Q: What does DFT (PBEsol) give for ordered Cu2P0.5As0.5 in No. 99?
A: The electronic density of states near the Fermi level (within about 0.2 eV) is 0.324 states/eV per atom.

Q: What does DFT (PBE) give for MoIrO5 in No. 38 (biaxially strained by -2.4% in the (001) plane)?
A: The electronic density of states near the Fermi level (within about 0.2 eV) is 0.262 states/eV per atom, the energy relative to the unstrained structure is 27.98 meV/atom and the mean in-plane normal stress in the tension-positive convention is -14.67 GPa.

Q: What does PW91 give for CsCl-type AlCo (+0.75% [001] uniaxial strain)?
A: The electronic density of states near the Fermi level (within about 0.2 eV) is 0.414 states/eV per atom.

Q: What does r2SCAN meta-GGA give for ZnLa in No. 221?
A: The electronic density of states near the Fermi level (within about 0.2 eV) is 0.951 states/eV per atom and the mean Fermi speed is 4.413 10⁵ m/s.

Task: estimate the DFT (PBEsol) result for SbTiO3 in P4mm.
Answer: electronic density of states near the Fermi level (within about 0.2 eV) 0.354 states/eV per atom, spin polarization ratio near the Fermi energy 56.64 % and highest spin moment of any atom 0.473 μB

Task: estimate the PW91 result for Ga2InYN4 in No. 47 (remark: doubtful).
Answer: electronic density of states near the Fermi level (within about 0.2 eV) 0.124 states/eV per atom

Q: What does DFT (PBEsol) give for Hf2Zr2WC5 in R-3m (-1% biaxial strain in the (0001) plane)?
A: The electronic density of states near the Fermi level (within about 0.2 eV) is 0.218 states/eV per atom, the energy relative to the unstrained structure is 4.044 meV/atom and the mean in-plane normal stress in the tension-positive convention is -5.591 GPa.

Q: What does PBE+D3(BJ) give for MoNbSe2S2 in No. 156 (-0.5% [1-100] uniaxial strain)?
A: The electronic density of states near the Fermi level (within about 0.2 eV) is 0.468 states/eV per atom, the energy relative to the unstrained structure is 0.322 meV/atom and the stress along the uniaxial loading direction (positive for tension) is -0.830 GPa.

Task: estimate the rev-vdW-DF2 result for Ti3Ge in No. 223.
Answer: electronic density of states near the Fermi level (within about 0.2 eV) 1.566 states/eV per atom

Q: What does DFT (PBEsol) give for RuHfSn2O6 in No. 225 (in the unit cell of Pb2HfRuO6)?
A: The electronic density of states near the Fermi level (within about 0.2 eV) is 0.576 states/eV per atom.

Task: estimate the DFT (PBEsol) result for PdZrSi4 in No. 38.
Answer: electronic density of states near the Fermi level (within about 0.2 eV) 0.513 states/eV per atom

Q: What does DFT (PBE) give for InCd2C in No. 63?
A: The electronic density of states near the Fermi level (within about 0.2 eV) is 0.317 states/eV per atom.

Q: What does PBE+D3(BJ) give for ordered HfSSe0.5Te0.5 in No. 156 (biaxially strained by +1.2% in the (0001) plane)?
A: The electronic density of states near the Fermi level (within about 0.2 eV) is 0.302 states/eV per atom, the energy relative to the unstrained structure is 2.582 meV/atom and the mean in-plane normal stress in the tension-positive convention is 1.627 GPa.

Q: What does DFT (PBE) give for Sn4Au3Pt in No. 10?
A: The electronic density of states near the Fermi level (within about 0.2 eV) is 0.343 states/eV per atom.

Q: What does DFT (PBEsol) give for ordered PtGe0.5Si0.5 in No. 26 (+2.4% [001] uniaxial strain)?
A: The electronic density of states near the Fermi level (within about 0.2 eV) is 0.238 states/eV per atom, the energy relative to the unstrained structure is 4.215 meV/atom and the stress along the uniaxial loading direction (positive for tension) is 3.492 GPa.

Task: estimate the DFT (PBEsol) result for a two-dimensional structure of NbSSe (both in-plane lattice constants changed by +1%).
Answer: electronic density of states near the Fermi level (within about 0.2 eV) 0.910 states/eV per atom, energy relative to the unstrained structure 2.338 meV/atom and average in-plane stress (tensile positive) 1.353 N/m

Task: estimate the DFT-LDA result for SnCuNi2 in No. 216 (at 6 GPa).
Answer: electronic density of states near the Fermi level (within about 0.2 eV) 0.545 states/eV per atom and mean Fermi speed 6.258 10⁵ m/s

Task: estimate the DFT (PBE) result for Hf2Ga6C in Fm-3m.
Answer: electronic density of states near the Fermi level (within about 0.2 eV) 0.603 states/eV per atom

Task: estimate the DFT (PBEsol) result for MgCu3O4 in P-43m.
Answer: electronic density of states near the Fermi level (within about 0.2 eV) 1.131 states/eV per atom and highest spin moment of any atom 0.000 μB

Q: What does DFT (PBE) give for PdNiSi2 in Pmn21?
A: The electronic density of states near the Fermi level (within about 0.2 eV) is 0.250 states/eV per atom.

Task: estimate the DFT-LDA result for HfTiSe2Te2 in P3m1 (-1% biaxial strain in the (0001) plane).
Answer: electronic density of states near the Fermi level (within about 0.2 eV) 0.314 states/eV per atom

Q: What does DFT-LDA give for NiPt2CoFe4 in No. 160?
A: The electronic density of states near the Fermi level (within about 0.2 eV) is 1.029 states/eV per atom, the spin polarization ratio near the Fermi energy is -59.32 % and the highest spin moment of any atom is 2.781 μB.

Q: What does DFT (PBE) give for a two-dimensional structure of WTaTe4?
A: The electronic density of states near the Fermi level (within about 0.2 eV) is 0.666 states/eV per atom.

Task: estimate the revTPSS result for TaGe in No. 216.
Answer: electronic density of states near the Fermi level (within about 0.2 eV) 0.777 states/eV per atom and mean Fermi speed 4.025 10⁵ m/s